DFT results

Ca2Ga2Se2S3 (P-3m1) / r²SCAN / smallest cell that fits Ge(001) within 2% 145 Å² / strain at the best simple match to Ge(001) 2.3 %
NiVTe₂ (P3̄m1, no. 164) / r²SCAN / smallest cell that fits Ge(001) within 2% 48 Å² / strain at the best simple match to Ge(001) 8.3 %
AlOF (Pmmn, no. 59) / r²SCAN / smallest cell that fits Ge(001) within 2% 145 Å² / strain at the best simple match to Ge(001) 10.1 %